First-principles data

At the r2SCAN level, Ta-site Si in amorphous Ta$_2$N (arithmetic mean over sites) (remark: not checked against measurements; a learned potential made the glass; some hops don't start from their lowest state; only 2 sites gave a value; sites were chosen for an easy hop of the host's atom) shows a defect-pair binding energy with a neighbouring V_Ta (positive: attractive, negative: repulsive) of 0.30 eV and a ΔE$_a$ vs Ta self-diffusion, vacancy hop (barrier difference − binding) of -0.94 eV. At the scalar-relativistic CCSD(T) level, a neutral Si atom interacting with a neutral Ca atom in vacuum (lowest-energy state found, with respect to the isolated atoms) (remark: not checked against measurements) shows a V(r = 1 Å) of 81.39 eV, a V(r = 1.1 Å) of 52.87 eV, a V(r = 1.2 Å) of 34.62 eV, a V(r = 1.3 Å) of 23.06 eV, a V(r = 1.4 Å) of 15.70 eV and a V(r = 1.5 Å) of 10.93 eV. At the r2SCAN level, an O atom (bonded to 2 Ga and 2 Zn; 2.66 Å from the defect) at an O vacancy (charge 0; the missing O was bonded to 2 Ga and 1 Zn; nearest metals Ga at 1.3 Å, Ga at 1.7 Å, Zn at 2.3 Å, Ga at 3.1 Å and Zn at 3.1 Å) in amorphous In-Ga-Zn oxide (In:Ga:Zn = 1:3:6) (remark: such values missed their lab check; a learned potential made the glass) shows a ¹⁷O QCC (C_Q) of -1.91 MHz and an electric field gradient asymmetry parameter of 0.52. According to HSE06-D3(BJ)//r2SCAN+rVV10, the reaction SiH4(g) + Cl* → H* + SiH3Cl(g) (exchange with a surface group; the two bonds swap partners) at a surface Ge atom on Cl-covered Ge(110) (1.36 nm² cell) (remark: not checked against measurements; includes the strain of a crowded layer) has a barrier height referenced to the adsorbed state of 1.83 eV, a ΔE‡ measured from the infinitely separated reactants of 1.66 eV, an E$_b$,rev referenced to the adsorbed products of 2.56 eV and an E$_a$,overall incl. desorption (largest energy increase from any state to a later one) of 1.83 eV. According to PBEsol ΔSCF on r2SCAN+rVV10 geometries, a surface Ti atom (bonded to 5 O; 1.6 Å below the surface's top heavy atom; one of 3 alike) of fluorinated anatase TiO2(001), with 4.7 terminal F per nm² (remark: its lab check passed, but had no case like this; the real surface's full reconstruction is left out; less sure for a transition metal in a compound) has a binding energy offset of the titanium 2p3/2 photoemission peak from the substrate's own peak of -0.12 eV. At the r2SCAN+rVV10 level, a C atom (in C4H12N2Zr; bonded to 3 H and N; one of 4 alike) of the adsorbed product of the step O-H* + O-Zr(NMe2)3* → (O)2Zr(NMe2)2* + HNMe2 (earlier: Zr(NMe2)4 binds at O-H and loses NMe2 as HNMe2) on a-SiO$_2$ with OH coverage of 4.1 nm⁻² (θ = 0.69 nm⁻²) (remark: one small patch, and a learned potential made the glass; the surface is metastable, as it has a lower form; the product may have lower forms) shows a shortest C-H bond distance of 1.09 Å, a d$_{max}$(C–H) of 1.10 Å, a carbon–nitrogen bond length of 1.44 Å and a Δz above the uppermost heavy atom of the adsorbate-free surface of 3.2 Å. At the HSE06 (relaxed in HSE06) + transition-state theory with r2SCAN prefactors level, an O vacancy in amorphous In-Ga oxide (In:Ga = 2:1) (180-atom sample no. 8) (remark: a learned potential made the glass; not checked against measurements; the highest saddle's energy is only estimated) shows a lg(D / cm² s⁻¹) at 100 °C for q = +2 of -17.9, a lg(D / cm² s⁻¹) at 200 °C for q = +2 of -14.4, a lg(D / cm² s⁻¹) at 300 °C for q = +2 of -12.1 and a lg(D / cm² s⁻¹) at 400 °C for q = +2 of -10.6. According to r2SCAN, an O atom (bonded to 2 Ga and 1 Zn; 3.32 Å from the defect) at an O vacancy (charge +2; the missing O was bonded to 1 Ga and 2 Zn; nearest metals Zn at 2.3 Å, Zn at 3.0 Å, Ga at 3.4 Å, Zn at 3.5 Å and Ga at 3.6 Å) in amorphous InGaZnO4 (remark: such values missed their lab check; a learned potential made the glass; includes a lasting rearrangement of the glass) has a ¹⁷O QCC (C_Q) of 4.80 MHz and an electric field gradient asymmetry parameter of 0.55.